Within HSE06, V_O with 2 added F near the a-HfO2/a-In2O3 interface (distance from interface 1 into the amorphous In2O3: 6.5 Å) (remark: one site in one model; this method missed its lab check) is found to have a defect level (+1/0) above EV of a-In2O3 of 1.01 eV.